{"compound": "Pb3O2I2", "space_group": "Pnma", "method": "HSE06", "high-frequency relative permittivity": 5.64, "optical index n": 2.37, "linear birefringence": 0.030, "below-bandgap Fresnel reflectance": 0.166, "electronic polarizability volume [Å³ per formula unit]": 28.9}
{"compound": "tetragonal BaAg4Te3", "space_group": "#123", "method": "r²SCAN+rVV10", "E_above_hull [meV/atom]": 47, "E_coh per atom [eV per atom]": 3.36, "density [g/cm³]": 7.28, "E_form (SOC) [eV per atom]": -0.550}
{"compound": "orthorhombic Mn5B6", "space_group": "#65", "method": "r2SCAN", "rms atomic displacement of manganese per Cartesian direction at 298 K [Å]": 0.052, "rms atomic displacement of boron per Cartesian direction at 298 K [Å]": 0.061}
{"compound": "Y3HfN4", "space_group": "Cmmm", "method": "r2SCAN", "electron–phonon coupling constant λ": 0.33, "proportion of the total e-ph coupling strength λ carried by the three lowest-lying branches [%]": 14, "superconducting critical temperature T_c [K]": 0.10, "anisotropic T_c [K]": 0.36, "McMillan superconducting critical temperature [K]": 0.12, "Allen-Dynes superconducting critical temperature [K]": 0.12}
{"compound": "ZnInAsTe", "space_group": "R3m", "system": "at 300 K", "method": "r²SCAN+rVV10", "lattice contribution to the thermal conductivity [W m-1 K-1]": 12, "isotope-pure lattice thermal conductivity (LTC) [W m-1 K-1]": 13, "lattice thermal conductivity at a crystallite size of 100 nm [W m-1 K-1]": 5.2, "thermal diffusivity due to phonons [mm²/s]": 8.8, "isochoric volumetric heat capacity [MJ/(m³ K)]": 1.41, "specific-heat-weighted anharmonic phonon linewidth in percent of frequency": 1.6}
{"compound": "tetragonal Rh2CrSn", "space_group": "#139", "method": "PBEsol", "current-weighted MFP at 300 K [nm]": 6.1, "unsigned degree of spin polarization of the electric current [%]": 0.0}
{"compound": "tetragonal CaWO4", "space_group": "#88", "method": "r2SCAN", "high-frequency relative permittivity": 3.60, "lattice contribution to the permittivity ε_latt": 6.73, "optical index n": 1.90, "linear birefringence": 0.012, "below-bandgap Fresnel reflectance": 0.096, "electronic polarizability volume [Å³ per formula unit]": 8.65, "measured": "electronic permittivity 3.65 (scheelite, in the basal plane), refractive index 1.92 (at 430 nm), size of the birefringence 0.017 (scheelite, single crystal, natural gem mineral)"}
{"compound": "monoclinic Mg2Te3O8", "space_group": "#15", "method": "r2SCAN", "highest polar LO phonon frequency [cm-1]": 795}
{"compound": "Ca3Ir(CN)3", "space_group": "P63/m", "system": "holes", "method": "r²SCAN+SOC", "remark": "The undoped crystal's own electrons and holes change the coefficient by 10 μV/K or more up to 10¹⁸ per cm³ at 600 K and up to 10¹⁹ at 900 K, and the second set's often at heavier doping and lower temperature too. Those values, of which some even have their sign reversed, hang on the gap, and on giving electrons and holes the same relaxation time. r2SCAN usually makes a gap too narrow. HSE06 gives these bands a gap of 1.43 eV", "thermoelectric power at 300 K and a carrier density of 1e+18 cm⁻³ [uV/K]": 771, "thermoelectric power at 300 K and a carrier density of 1e+19 cm⁻³ [uV/K]": 572, "thermoelectric power at 300 K and a carrier density of 1e+20 cm⁻³ [uV/K]": 374, "thermoelectric power at 300 K and a carrier density of 1e+21 cm⁻³ [uV/K]": 177}
{"compound": "BaCa2Se3", "space_group": "P-3m1", "method": "r²SCAN+rVV10", "average on-site IFC (Ba) [N/m]": 83, "average on-site IFC (Ca) [N/m]": 71, "average on-site IFC (Se) [N/m]": 75}
{"compound": "cubic ordered GaAs0.75P0.25", "space_group": "#215", "method": "HSE06+SOC", "relaxation-time-normalized electrical conductivity of the undoped crystal at 900 K [×10¹⁸ per Ω m s]": 0.00024}
{"compound": "tetragonal Y2CdGe2", "space_group": "#127", "system": "positive charge carriers (holes)", "method": "r²SCAN+SOC", "remark": "The undoped crystal's own electrons and holes change the coefficient by 10 μV/K or more up to 10²¹ per cm³ at 300 K, up to 10²¹ at 600 K and up to 10²¹ at 900 K, and the second set's often at heavier doping and lower temperature too. Those values, of which some even have their sign reversed, hang on the overlap, and on giving electrons and holes the same relaxation time. r2SCAN can close a real gap. HSE06 gives these bands no gap", "thermoelectric power at 900 K and a carrier density of 1e+18 cm⁻³ [uV/K]": 6, "thermoelectric power at 900 K and a carrier density of 1e+19 cm⁻³ [uV/K]": 6, "thermoelectric power at 900 K and a carrier density of 1e+20 cm⁻³ [uV/K]": 6, "thermoelectric power at 900 K and a carrier density of 1e+21 cm⁻³ [uV/K]": 8}
{"compound": "orthorhombic CsGdSiS4", "space_group": "#19", "method": "HSE06", "high-frequency relative permittivity": 4.23, "optical index n": 2.06, "linear birefringence": 0.196, "below-bandgap Fresnel reflectance": 0.119, "electronic polarizability volume [Å³ per formula unit]": 23.1}
{"compound": "rhombohedral InNbO3", "space_group": "#148", "system": "electron carriers", "method": "HSE06+SOC", "thermoelectric power at 300 K and a carrier density of 1e+18 cm⁻³ [uV/K]": -718, "thermoelectric power at 300 K and a carrier density of 1e+19 cm⁻³ [uV/K]": -520, "thermoelectric power at 300 K and a carrier density of 1e+20 cm⁻³ [uV/K]": -322, "thermoelectric power at 300 K and a carrier density of 1e+21 cm⁻³ [uV/K]": -128}
{"compound": "orthorhombic MgHf2O5", "space_group": "#63", "system": "evaluated at temperature T = 600 K", "method": "r2SCAN", "κ_L,a [W m-1 K-1]": 6.0, "κ_L,b [W m-1 K-1]": 4.3, "κ_L,c [W m-1 K-1]": 5.4}
{"compound": "Ca2LaAgSe4", "space_group": "P2/m", "method": "r²SCAN+SOC", "remark": "The undoped crystal's own electrons and holes change the coefficient by 10 μV/K or more up to 10¹⁸ per cm³ at 900 K, and the second set's often at heavier doping and lower temperature too. Those values hang on the gap, and on giving electrons and holes the same relaxation time. r2SCAN usually makes a gap too narrow. HSE06 gives these bands a gap of 1.75 eV", "relaxation-time-normalized electrical conductivity of the undoped crystal at 900 K [×10¹⁸ per Ω m s]": 0.0045}